Relaxed structures from a DFT study of N on Si's site at the 90° Shockley partial in Si (Fd-3m)

They can include metastable forms and reference structures, such as a clean host or a free molecule. Learned potentials proposed many of the starting structures, and made any amorphous part.

The defect in the dipole's cell (NSi575, charge -1), relaxed in r2SCAN:
576
Lattice="18.8433 -18.9121 -0.0004 21.0148 18.9121 -0.0003 0 0 15.3992" pbc="T T T"
Si 16.436 -13.013 0.037
Si 23.081 -12.989 0.042
Si 18.654 -12.215 0.032
Si 25.253 -12.152 0.035
Si 11.925 -9.876 0.024
Si 7.478 -6.663 0.048
Si 9.708 -5.794 0.043
Si 30.711 3.29 0.026
Si 30.715 5.734 0.025
Si 32.935 6.629 0.036
Si 26.255 9.054 0.001
Si 28.497 9.848 0.03
Si 15.145 12.225 -0.001
Si 21.754 12.211 0.035
Si 17.334 13.012 0.03
Si 23.97 12.998 0.045
Si 21.002 -16.153 0.096
Si 16.514 -15.375 0.071
Si 9.7 -3.375 0.065
Si 31.785 -2.843 0.122
Si 5.069 -2.75 0.105
Si 37.85 -0.401 0.135
Si 35.534 0.353 0.144
Si 35.309 2.719 0.071
Si 8.647 2.903 0.126
Si 4.335 3.569 0.098
Si 17.235 15.361 0.076
Si 23.872 15.358 0.086
Si 19.409 16.165 0.083
Si 2.476 0.401 0.185
Si 4.736 -0.393 0.256
Si 31.298 -0.563 0.419
Si 9.093 0.623 0.529
Si 11.363 0.633 1.422
Si 29.079 -0.618 1.481
Si 15.748 -0.394 1.692
Si 24.654 0.41 1.739
Si 26.437 -3.589 1.82
Si 13.152 -3.477 1.822
Si 19.904 -3.542 1.832
Si 28.646 -2.895 1.802
Si 15.453 -2.742 1.819
Si 22.141 -2.736 1.827
Si 22.403 -0.384 1.778
Si 18.012 0.397 1.758
Si 18.284 2.749 1.818
Si 24.964 2.755 1.839
Si 11.776 2.917 1.782
Si 20.522 3.549 1.833
Si 13.99 3.605 1.801
Si 14.05 5.946 1.84
Si 15.291 -9.85 1.924
Si 21.943 -9.848 1.917
Si 28.521 -9.789 1.867
Si 17.522 -9.061 1.914
Si 24.139 -9.038 1.908
Si 30.74 -6.777 1.864
Si 17.56 -6.697 1.875
Si 24.164 -6.695 1.871
Si 13.086 -5.861 1.876
Si 19.794 -5.902 1.868
Si 26.369 -5.924 1.851
Si 27.26 3.495 1.854
Si 20.63 5.908 1.868
Si 27.332 5.867 1.893
Si 29.601 6.597 1.945
Si 16.253 6.722 1.857
Si 22.864 6.699 1.88
Si 9.685 6.807 1.86
Si 29.613 9.009 1.95
Si 16.271 9.072 1.89
Si 22.899 9.062 1.916
Si 11.904 9.82 1.867
Si 25.131 9.846 1.93
Si 18.474 9.859 1.911
Si 18.435 12.212 1.948
Si 17.669 -16.153 2.003
Si 19.871 -15.358 2.007
Si 13.082 -13.037 1.969
Si 19.774 -13.001 1.964
Si 15.308 -12.223 1.958
Si 21.974 -12.203 1.959
Si 10.815 -9.041 1.951
Si 10.829 -6.632 1.955
Si 32.915 -5.961 1.956
Si 6.323 -5.893 1.979
Si 32.858 -3.631 2.023
Si 6.25 -3.518 2.015
Si 34.99 -2.756 2.02
Si 8.47 -2.65 2.026
Si 31.943 2.635 2.012
Si 5.437 2.77 2.033
Si 34.162 3.503 1.997
Si 7.565 3.665 2.038
Si 7.506 5.997 1.966
Si 25.109 12.217 1.963
Si 20.634 13.007 1.96
Si 20.529 15.364 2.001
Si 22.727 16.153 2.013
Si 1.373 -0.402 2.083
Si 38.958 0.396 2.058
Si 34.587 -0.416 2.169
Si 5.808 0.423 2.201
Si 32.302 0.3 2.332
Si 8.089 -0.31 2.387
Si 12.378 -0.302 3.419
Si 28.055 0.305 3.462
Si 25.759 -0.394 3.623
Si 14.674 0.41 3.594
Si 29.651 -3.74 3.748
Si 25.431 -2.738 3.736
Si 12.029 -2.647 3.739
Si 19.082 -0.397 3.696
Si 21.336 0.41 3.708
Si 14.995 2.757 3.72
Si 17.217 3.549 3.744
Si 10.772 3.764 3.734
Si 18.636 -9.846 3.845
Si 25.225 -9.822 3.838
Si 14.168 -9.056 3.846
Si 20.851 -9.049 3.837
Si 27.421 -9.044 3.795
Si 14.2 -6.674 3.806
Si 20.886 -6.69 3.799
Si 27.427 -6.725 3.78
Si 29.646 -6.044 3.78
Si 16.454 -5.905 3.795
Si 23.101 -5.885 3.792
Si 16.555 -3.541 3.752
Si 23.209 -3.528 3.756
Si 18.817 -2.75 3.754
Si 28.395 2.651 3.758
Si 21.606 2.761 3.758
Si 23.867 3.55 3.767
Si 17.317 5.91 3.782
Si 23.969 5.912 3.803
Si 10.778 6.069 3.774
Si 12.997 6.749 3.773
Si 19.537 6.7 3.796
Si 26.224 6.68 3.82
Si 13 9.069 3.794
Si 19.569 9.058 3.831
Si 15.198 9.845 3.83
Si 21.784 9.852 3.843
Si 20.996 -16.153 3.939
Si 16.544 -15.357 3.929
Si 16.449 -12.997 3.89
Si 23.078 -12.992 3.891
Si 18.664 -12.207 3.885
Si 25.251 -12.156 3.885
Si 11.929 -9.862 3.877
Si 7.48 -6.669 3.898
Si 9.709 -5.796 3.893
Si 9.7 -3.376 3.915
Si 5.07 -2.748 3.949
Si 35.346 2.751 3.938
Si 30.728 3.365 3.913
Si 4.331 3.567 3.945
Si 30.717 5.779 3.893
Si 32.946 6.65 3.892
Si 26.255 9.058 3.853
Si 28.501 9.839 3.88
Si 15.168 12.177 3.873
Si 21.753 12.212 3.878
Si 17.344 13.003 3.883
Si 23.969 12.999 3.891
Si 17.247 15.354 3.932
Si 23.874 15.359 3.929
Si 19.422 16.161 3.939
Si 31.778 -2.874 3.963
Si 37.934 -0.395 4.017
Si 2.466 0.4 4.013
Si 8.646 2.901 3.976
Si 4.729 -0.392 4.093
Si 35.673 0.395 4.065
Si 31.334 -0.599 4.378
Si 9.091 0.622 4.379
Si 29.079 -0.61 5.32
Si 11.361 0.632 5.273
Si 15.749 -0.394 5.546
Si 22.428 -0.384 5.623
Si 18.013 0.399 5.616
Si 24.694 0.403 5.576
Si 11.774 2.916 5.634
Si 28.52 -9.79 5.718
Si 30.739 -6.776 5.717
Si 17.563 -6.694 5.726
Si 24.169 -6.689 5.722
Si 13.087 -5.86 5.728
Si 19.796 -5.899 5.721
Si 26.375 -5.917 5.702
Si 26.443 -3.579 5.669
Si 13.153 -3.476 5.673
Si 19.907 -3.539 5.683
Si 28.659 -2.893 5.655
Si 15.454 -2.741 5.671
Si 22.144 -2.733 5.678
Si 18.282 2.751 5.668
Si 24.977 2.75 5.683
Si 27.279 3.48 5.69
Si 13.988 3.605 5.655
Si 20.52 3.551 5.685
Si 14.049 5.947 5.697
Si 20.628 5.91 5.719
Si 27.339 5.859 5.737
Si 16.255 6.716 5.717
Si 22.862 6.701 5.731
Si 9.683 6.805 5.711
Si 11.903 9.82 5.719
Si 13.089 -13.026 5.824
Si 19.783 -12.995 5.816
Si 15.315 -12.217 5.812
Si 21.981 -12.197 5.811
Si 15.294 -9.845 5.776
Si 21.947 -9.842 5.768
Si 17.526 -9.058 5.766
Si 10.816 -9.038 5.806
Si 24.143 -9.033 5.76
Si 10.83 -6.63 5.808
Si 32.921 -5.975 5.806
Si 6.32 -5.888 5.824
Si 7.505 5.996 5.817
Si 29.604 6.602 5.817
Si 29.614 9.014 5.811
Si 16.277 9.062 5.757
Si 22.896 9.065 5.766
Si 25.129 9.85 5.78
Si 18.479 9.853 5.761
Si 18.446 12.204 5.799
Si 25.106 12.22 5.813
Si 20.643 13.002 5.811
Si 17.69 -16.144 5.861
Si 19.887 -15.351 5.861
Si 32.863 -3.647 5.866
Si 6.247 -3.514 5.863
Si 34.997 -2.765 5.868
Si 8.468 -2.649 5.875
Si 1.419 -0.4 5.941
Si 39.031 0.411 5.924
Si 31.961 2.644 5.88
Si 5.432 2.77 5.881
Si 34.178 3.515 5.858
Si 7.562 3.664 5.888
Si 20.547 15.357 5.85
Si 22.741 16.152 5.863
Si 34.635 -0.419 6.025
Si 5.796 0.421 6.048
Si 8.081 -0.31 6.234
Si 32.362 0.314 6.244
Si 12.375 -0.303 7.269
Si 28.082 0.317 7.329
Si 14.669 0.408 7.443
Si 19.101 -0.397 7.547
Si 25.785 -0.392 7.476
Si 27.424 -9.038 7.647
Si 27.431 -6.717 7.632
Si 29.649 -6.035 7.633
Si 16.455 -5.905 7.647
Si 23.108 -5.88 7.644
Si 29.66 -3.731 7.608
Si 16.559 -3.54 7.603
Si 23.216 -3.523 7.606
Si 18.823 -2.749 7.606
Si 25.439 -2.732 7.588
Si 12.027 -2.647 7.589
Si 21.367 0.406 7.562
Si 28.404 2.656 7.608
Si 14.996 2.754 7.57
Si 21.612 2.759 7.606
Si 17.218 3.546 7.597
Si 23.873 3.544 7.613
Si 10.771 3.767 7.585
Si 17.32 5.904 7.636
Si 10.778 6.075 7.626
Si 19.538 6.701 7.648
Si 12.995 6.76 7.627
Si 16.455 -12.995 7.743
Si 23.081 -12.989 7.743
Si 18.669 -12.204 7.737
Si 25.254 -12.152 7.737
Si 11.93 -9.865 7.731
Si 18.64 -9.843 7.697
Si 25.228 -9.817 7.69
Si 14.168 -9.058 7.698
Si 20.855 -9.046 7.689
Si 7.475 -6.657 7.745
Si 14.2 -6.674 7.658
Si 20.892 -6.687 7.651
Si 9.707 -5.791 7.743
Si 23.97 5.908 7.651
Si 32.947 6.643 7.749
Si 26.225 6.674 7.664
Si 12.998 9.084 7.652
Si 19.571 9.059 7.684
Si 26.254 9.056 7.699
Si 15.195 9.86 7.689
Si 21.786 9.852 7.696
Si 28.494 9.857 7.726
Si 15.167 12.198 7.738
Si 21.756 12.211 7.733
Si 17.354 12.995 7.729
Si 23.971 13 7.744
Si 21.003 -16.152 7.796
Si 16.553 -15.353 7.784
Si 9.698 -3.373 7.765
Si 31.797 -2.888 7.804
Si 5.071 -2.748 7.803
Si 35.359 2.75 7.793
Si 8.644 2.904 7.826
Si 30.749 3.315 7.805
Si 4.336 3.57 7.798
Si 30.726 5.753 7.759
Si 17.272 15.341 7.769
Si 23.874 15.36 7.785
Si 19.44 16.159 7.78
Si 37.98 -0.394 7.855
Si 2.478 0.402 7.882
Si 35.74 0.405 7.894
Si 4.737 -0.391 7.954
Si 9.086 0.623 8.228
Si 31.384 -0.62 8.257
Si 11.358 0.631 9.121
Si 29.123 -0.585 9.193
Si 15.748 -0.394 9.392
Si 26.454 -3.565 9.521
Si 13.152 -3.476 9.522
Si 19.915 -3.539 9.535
Si 28.664 -2.858 9.504
Si 15.453 -2.742 9.52
Si 22.156 -2.732 9.532
Si 22.462 -0.385 9.483
Si 18.012 0.397 9.458
Si 24.748 0.396 9.451
Si 18.286 2.748 9.517
Si 24.98 2.748 9.532
Si 11.773 2.915 9.482
Si 27.274 3.48 9.538
Si 13.988 3.603 9.502
Si 20.523 3.55 9.533
Si 14.05 5.943 9.543
Si 15.288 -9.859 9.627
Si 21.952 -9.839 9.62
Si 28.526 -9.774 9.571
Si 17.521 -9.064 9.616
Si 24.148 -9.025 9.611
Si 17.562 -6.698 9.576
Si 24.178 -6.681 9.574
Si 30.743 -6.736 9.581
Si 13.086 -5.859 9.577
Si 19.797 -5.9 9.571
Si 26.384 -5.902 9.554
Si 20.63 5.91 9.568
Si 27.336 5.86 9.584
Si 29.591 6.631 9.646
Si 16.255 6.716 9.565
Si 22.864 6.699 9.579
Si 9.687 6.818 9.563
Si 29.607 9.033 9.649
Si 16.277 9.062 9.606
Si 22.898 9.063 9.616
Si 25.13 9.847 9.629
Si 11.905 9.851 9.577
Si 18.479 9.854 9.614
Si 17.69 -16.15 9.718
Si 19.886 -15.352 9.714
Si 13.077 -13.066 9.676
Si 19.784 -12.995 9.669
Si 15.304 -12.236 9.663
Si 21.982 -12.195 9.663
Si 10.814 -9.034 9.654
Si 10.829 -6.627 9.656
Si 6.32 -5.889 9.678
Si 32.921 -5.928 9.673
Si 32.884 -3.584 9.738
Si 6.247 -3.515 9.717
Si 35.044 -2.773 9.7
Si 8.468 -2.648 9.726
Si 5.438 2.774 9.734
Si 34.162 3.458 9.72
Si 7.566 3.67 9.74
Si 7.51 6.004 9.669
Si 18.444 12.206 9.655
Si 25.107 12.218 9.664
Si 20.642 13.003 9.664
Si 20.541 15.358 9.707
Si 22.736 16.153 9.718
Si 1.408 -0.399 9.804
Si 34.739 -0.427 9.839
Si 39.011 0.403 9.799
Si 31.963 2.506 9.794
Si 5.803 0.424 9.905
Si 8.084 -0.309 10.088
Si 32.463 0.106 10.173
Si 12.375 -0.303 11.117
Si 28.219 0.3 11.266
Si 14.67 0.409 11.291
Si 12.028 -2.647 11.438
Si 19.092 -0.399 11.388
Si 25.87 -0.394 11.355
Si 21.351 0.407 11.395
Si 14.996 2.754 11.418
Si 17.219 3.546 11.445
Si 10.772 3.765 11.434
Si 18.636 -9.849 11.546
Si 25.249 -9.791 11.539
Si 14.165 -9.06 11.546
Si 20.853 -9.047 11.538
Si 27.448 -8.99 11.496
Si 14.2 -6.676 11.506
Si 20.894 -6.687 11.5
Si 27.476 -6.654 11.483
Si 16.453 -5.906 11.495
Si 23.111 -5.877 11.494
Si 29.692 -5.902 11.487
Si 29.741 -3.552 11.466
Si 16.557 -3.541 11.45
Si 23.231 -3.519 11.461
Si 18.819 -2.751 11.452
Si 25.462 -2.727 11.451
Si 28.397 2.664 11.455
Si 21.612 2.759 11.453
Si 23.874 3.545 11.461
Si 17.321 5.904 11.485
Si 23.971 5.908 11.5
Si 10.779 6.072 11.473
Si 19.538 6.701 11.497
Si 26.225 6.673 11.514
Si 12.997 6.753 11.472
Si 13 9.075 11.493
Si 19.571 9.059 11.535
Si 26.255 9.054 11.55
Si 15.194 9.858 11.534
Si 21.787 9.851 11.546
Si 21.007 -16.148 11.648
Si 16.541 -15.369 11.636
Si 16.445 -13.01 11.593
Si 23.09 -12.978 11.593
Si 18.661 -12.21 11.587
Si 25.264 -12.133 11.586
Si 11.93 -9.864 11.576
Si 7.477 -6.661 11.598
Si 9.707 -5.792 11.594
Si 9.698 -3.374 11.615
Si 31.859 -2.541 11.603
Si 35.354 2.707 11.649
Si 30.7 3.402 11.592
Si 4.34 3.577 11.649
Si 30.71 5.804 11.572
Si 32.942 6.646 11.589
Si 28.496 9.85 11.58
Si 15.162 12.195 11.583
Si 21.755 12.211 11.585
Si 17.346 12.999 11.586
Si 23.971 12.998 11.594
Si 17.253 15.345 11.639
Si 23.873 15.359 11.637
Si 19.427 16.156 11.641
Si 5.069 -2.748 11.654
N 31.94 -0.749 11.651
Si 37.939 -0.403 11.733
Si 2.476 0.404 11.738
Si 8.646 2.902 11.677
Si 4.735 -0.391 11.806
Si 35.669 0.352 11.816
Si 9.09 0.623 12.079
Si 11.361 0.632 12.972
Si 29.241 -0.468 13.246
Si 15.748 -0.395 13.24
Si 22.432 -0.386 13.312
Si 18.012 0.397 13.306
Si 24.702 0.398 13.264
Si 11.775 2.915 13.332
Si 28.524 -9.779 13.414
Si 30.734 -6.751 13.403
Si 17.555 -6.706 13.425
Si 24.189 -6.671 13.422
Si 13.086 -5.86 13.426
Si 19.79 -5.906 13.418
Si 26.397 -5.881 13.405
Si 13.152 -3.477 13.371
Si 19.906 -3.544 13.38
Si 26.5 -3.537 13.383
Si 28.713 -2.776 13.392
Si 15.453 -2.742 13.368
Si 22.144 -2.735 13.375
Si 31.75 0.039 13.363
Si 18.285 2.748 13.366
Si 24.976 2.746 13.381
Si 20.523 3.55 13.381
Si 27.274 3.477 13.393
Si 13.989 3.603 13.352
Si 14.051 5.944 13.392
Si 20.63 5.909 13.418
Si 27.335 5.856 13.435
Si 16.256 6.716 13.414
Si 22.864 6.7 13.429
Si 9.686 6.814 13.408
Si 11.903 9.84 13.409
Si 19.783 -12.996 13.516
Si 15.279 -12.258 13.507
Si 21.982 -12.193 13.51
Si 15.276 -9.875 13.474
Si 21.954 -9.836 13.466
Si 17.511 -9.075 13.464
Si 10.814 -9.038 13.503
Si 24.152 -9.018 13.458
Si 10.829 -6.63 13.505
Si 6.321 -5.89 13.529
Si 32.886 -5.889 13.475
Si 32.831 -3.531 13.526
Si 31.832 2.481 13.471
Si 34.088 3.409 13.531
Si 34.06 5.812 13.515
Si 7.509 6.002 13.516
Si 29.597 6.612 13.503
Si 29.61 9.019 13.505
Si 16.276 9.063 13.452
Si 22.898 9.063 13.466
Si 25.131 9.846 13.479
Si 18.477 9.857 13.464
Si 18.441 12.209 13.506
Si 25.108 12.217 13.514
Si 20.64 13.002 13.515
Si 17.687 -16.152 13.566
Si 19.884 -15.352 13.563
Si 6.247 -3.516 13.566
Si 34.995 -2.739 13.556
Si 8.468 -2.649 13.577
Si 34.358 -0.449 13.642
Si 39.003 0.4 13.649
Si 5.438 2.772 13.584
Si 7.566 3.668 13.588
Si 20.536 15.357 13.56
Si 22.732 16.151 13.569
Si 1.402 -0.402 13.656
Si 5.804 0.423 13.755
Si 8.086 -0.31 13.938
Si 12.377 -0.303 14.967
Si 27.971 0.325 15.083
Si 14.672 0.408 15.14
Si 19.09 -0.398 15.238
Si 25.713 -0.396 15.202
Si 21.349 0.407 15.243
Si 27.424 -9.038 15.344
Si 20.886 -6.694 15.347
Si 27.432 -6.718 15.33
Si 29.649 -6.037 15.33
Si 16.452 -5.908 15.344
Si 23.101 -5.886 15.34
Si 29.671 -3.734 15.306
Si 16.555 -3.542 15.299
Si 23.208 -3.531 15.304
Si 18.818 -2.751 15.301
Si 25.428 -2.741 15.29
Si 12.029 -2.647 15.288
Si 28.361 2.652 15.331
Si 14.997 2.754 15.268
Si 21.61 2.759 15.303
Si 17.219 3.545 15.294
Si 23.871 3.546 15.31
Si 10.773 3.767 15.282
Si 17.321 5.903 15.333
Si 23.971 5.909 15.349
Si 10.779 6.074 15.321
Si 19.538 6.7 15.346
Si 12.997 6.758 15.318
Si 12.998 9.082 15.336
Si 18.632 -9.853 15.393
Si 25.228 -9.818 15.387
Si 14.162 -9.065 15.393
Si 20.848 -9.053 15.385
Si 14.197 -6.68 15.354
Si 26.225 6.674 15.364
Si 19.57 9.059 15.384
Si 15.186 9.879 15.368
Si 21.786 9.851 15.396
